DFT results

r²SCAN+rVV10, harmonic gives triclinic I16 Pb7 Pt1 (#2) (element: Pt) a lowest zone-center optical phonon frequency from r2SCAN (imaginary modes shown as negative) of 16 cm-1, a r2SCAN maximum zone-center phonon frequency without the nonanalytic correction of 173 cm-1, a DFT (r2SCAN) frequency of the lowest-lying period-doubling lattice mode (imaginary taken as negative) of 10 cm-1, a r2SCAN most negative phonon frequency (0 if no imaginary modes) of 0 cm-1, a maximum phonon energy ħω_max (r²SCAN) of 174 cm-1 and a mean vibrational frequency from the r²SCAN functional of 70 cm-1.
r²SCAN, harmonic predicts that orthorhombic SmAlO₃ has a lowest zone-center optical phonon frequency from r2SCAN (imaginary modes shown as negative) of 83 cm-1, a r2SCAN maximum zone-center phonon frequency without the nonanalytic correction of 761 cm-1, a DFT (r2SCAN) frequency of the lowest-lying period-doubling lattice mode (imaginary taken as negative) of 72 cm-1, a r2SCAN most negative phonon frequency (0 if no imaginary modes) of 0 cm-1, a maximum phonon energy ħω_max (r²SCAN) of 761 cm-1 and a mean vibrational frequency from the r²SCAN functional of 392 cm-1.
r²SCAN+rVV10, harmonic predicts that cubic Ac1 P1 (#225) has a lowest zone-center optical phonon frequency from r2SCAN (imaginary modes shown as negative) of 144 cm-1, a r2SCAN maximum zone-center phonon frequency without the nonanalytic correction of 144 cm-1, a DFT (r2SCAN) frequency of the lowest-lying period-doubling lattice mode (imaginary taken as negative) of 68 cm-1, a r2SCAN most negative phonon frequency (0 if no imaginary modes) of 0 cm-1, a maximum phonon energy ħω_max (r²SCAN) of 273 cm-1 and a mean vibrational frequency from the r²SCAN functional of 146 cm-1.